Calculated properties

1. OH-terminated amorphous SiO$_{2}$ (4.1 OH/nm²), reaction O-H* + Si(nPr)Cl3 → O-Si(nPr)Cl2* + HCl (first ligand exchange), periodic surface cell, 1.45 nm²: ωB97M-V//r²SCAN+rVV10 (remark: r2SCAN+rVV10 missed its lab check on barriers; a higher saddle may lie on the way; one patch of a glass that a learned potential made) transition-state energy relative to the adsorbed state 1.38 eV, apparent barrier referenced to separated reactants 0.50 eV, reverse barrier from the adsorbed products 1.20 eV, overall energy barrier including desorption (largest rise from any state to a later one) 1.38 eV
2. surface reaction Al(CH$_{3}$)$_{3}$(ads) + TaF$_{5}$(ads) → Al(CH$_{3}$)$_{3}$F(ads) + TaF$_{4}$(ads) on Al-terminated Al$_{3}$Ta(110): r²SCAN+rVV10//rev-vdW-DF2 (remark: the same calculation in rev-vdW-DF2 missed its lab check; further bonds break past the saddle) activation barrier from reactants adsorbed at infinite separation 2.03 eV
3. 4H-SiC (P63mc) doped with indium to 1.3×10²¹ cm⁻³ (2.78% of the carbon sites), ordered neutral h-site dopants, 4 Si neighbors, undoped-host lattice (r2SCAN), site sym. 3m, w/o SOC: HSE06 on r²SCAN geometries (remark: not checked against measurements; another form is close in energy, and other methods may prefer it) calculated mean energy of the second-lowest minority-spin impurity band in the gap (above the valence band edge) 1.81 eV, calculated bottom of the second-lowest minority-spin impurity band in the gap (above the valence band edge) 1.48 eV, calculated top of the second-lowest minority-spin impurity band in the gap (above the valence band edge) 2.77 eV, filling of the second-lowest minority-spin impurity band in the gap 75 %, share on In of the second-lowest minority-spin impurity band in the gap 33 %, fraction of the second-lowest minority-spin in-gap impurity band localized on the neighbors of In 29 %
4. Ti adatom on a free-standing 1T-ZrS$_{2}$ monolayer with a nearest-neighbour S divacancy across the layer, one vacancy in the top and one in the bottom face: RPBE on r²SCAN+rVV10 geometries (remark: the same calculation in r2SCAN+rVV10 missed its lab check; includes a lasting relaxation of the sheet; the empty opening is metastable) adsorption energy at the most stable site, relative to the isolated atom (positive = bound) 4.71 eV, energy at the penetration transition state, referenced to the free atom -2.98 eV, lowest-energy-site energy with respect to an adatom on the pristine monolayer -0.12 eV, ΔE$_{TS}$ for passing through the sheet (ref. adatom on pristine sheet) 1.61 eV
5. conversion of adsorbed N$_{2}$H$_{4}$ and adsorbed bromine into adsorbed NH$_{2}$NH and adsorbed HBr on N/Ti-terminated TiN(100): RPBE//rev-vdW-DF2 (remark: freeing the products takes more than this barrier; a lower minimum lies just before the saddle; only an estimate, as no saddle converged; a reactant or product has no intact minimum) activation barrier from reactants adsorbed at infinite separation 1.51 eV
6. β-Si$_{3}$N$_{4}$(0001) bearing 6.0 NH$_{2}$ groups and 6.0 NH groups per nm², reaction N-H* + Ru(EtCp)2 → N-Ru(EtCp)* + EtCpH (first ligand exchange), periodic surface cell, 1.50 nm²: r²SCAN+rVV10 (remark: not checked against measurements) adsorption energy before reaction (negative if bound) -0.73 eV, energy change on going from the separated reactants to the separated products 2.00 eV, reaction energy ΔE, separated reactants → separated products, at the most favorable site found 1.92 eV, reaction energy from separated reactants to adsorbed products, before desorption 1.52 eV, desorption energy of the volatile product 0.48 eV
7. aqueous cleavage of the Ga-O bond of Ga(OH)2(H2O)-OZn(OH)(H2O)2 (a cluster model of an oxide of In, Ga, Zn or Sn, such as IGZO or ITO) by H2O2 (keeping its O-O bond), 1 M etchant, 3 more waters treated explicitly, bond from the metal to the incoming group forms first: ωB97M-V/SMD//B3LYP-D4 (remark: this method missed its lab check; the metal has fewer neighbors than in many solids, so may react far more easily than its film; the metal may hold too few waters; ωB97M-V's barriers on metals are below measured ones; forms with a further bridge, which can be much lower, were left out) Gibbs free energy barrier at 25 °C (largest rise from the reactants or any preceding minimum) 45.6 kJ/mol, log10 of the reaction rate per bond in 1/s from the Eyring equation at 25 °C with 1 M etchant 4.8
8. the gas-phase silylation SiH2Cl2 + SiH2Cl2 → SiH2ClSiHCl2 + HCl: CCSD(T)//ωB97X-D3(BJ) (remark: not checked against measurements) enthalpic barrier at 298 K from infinitely separated reactants along the singlet reaction path 255.9 kJ/mol
9. perovskite SrTiO$_{3}$ with 1 Sr replaced by Ba in a supercell of 4 formula units, (001) film at +3% biaxial strain, space group Pmm2, pseudocubic axes a ≤ b: r²SCAN+rVV10 (remark: not checked against measurements; for one orientation of the dopants; the cell is polar, so this may be a frozen ferroelectric's response; its symmetry isn't settled; omits the quantum motion that keeps real SrTiO3 non-polar; includes local shifts around the defects) ionic polarisation using formal charges 30.9 μC/cm²
10. bare Co(0001) vs. a-SiO$_{2}$ (4.1 OH/nm²), initial uptake of tricarbonyl(trimethylenemethane)ruthenium after the inhibitor 3-hexyne (100 Pa; a layer with a one-molecule gap in each cell wherever it stays), precursor pressure at the surface 10 Pa: transition-state theory on optB88-vdW//r²SCAN+rVV10 (no better than guessing on published processes) (remark: r2SCAN+rVV10 missed its lab check on sticking probabilities; first steps on ideal surfaces, not a film's selectivity; one patch of a glass that a learned potential made; the limits are for a further step that takes 1 s or no time; the reference surface relaxed to a lower form; the slab has a lower form; this approach missed its lab check on selectivity; uptake on Co(0001) is rough) lower bound on the uptake rate on Co(0001) relative to that on SiO$_{2}$ at 250 °C, as log10 0.0, lower bound on the uptake rate on Co(0001) relative to that on SiO$_{2}$ at 350 °C, as log10 0.1, upper limit of log10 of the uptake rate on Co(0001) over that on SiO$_{2}$ at 250 °C 2.3, upper limit of log10 of the uptake rate on Co(0001) over that on SiO$_{2}$ at 350 °C 4.0
11. C_i in the Mo(110)/a-Al$_{2}$O$_{3}$/Mo(110) stack with 6.2 excess O per nm², site: outer electrode plane at interface 1, sheet concentration: 8.9×10¹³/cm²: hybrid DFT (HSE06) (remark: one site in one model; only its sign was checked against measurements) change in n-type Schottky barrier height, ΔSBH_n (positive with rising EWF) 0.19 eV
12. SiO$_{2}$ on Si(001), model 3, Si dangling bond (backed by three Si, a centre of the Pb family) with added Cl near the interface, d$_{int}$ = 0.9 Å (in Si, from interface #1): HISS (remark: one site in one model; the site was built around H, so may be tight; a lower structure may be missing; not checked against measurements) detachment energy of chlorine as a free atom, with the charge state staying at 0 3.86 eV, binding energy relative to an isolated Cl atom with the Fermi level at the Si valence band maximum (positive = bound) 3.79 eV, dissociation energy to release a free Cl atom with the Fermi level at midgap of Si (positive if bound) 3.86 eV, binding energy E$_{b}$ with respect to a free Cl atom (E$_{F}$ at the Si CBM, E$_{b}$ > 0 if bound) 3.65 eV